[GGA-PBEsol] PdPtTi2 [Pm]: Pt-site bond length averaged over the 12 nearest neighbours = 2.773 angstrom